Computed values

- ordered Pt₅Si₀.₅Ge₀.₅ (#2): r²SCAN (remark: doubtful: the cell and its end members may not have kept one structure) mixing energy relative to Pt₅Ge and Pt₅Si in the C2/m structure -2.715 meV atom⁻¹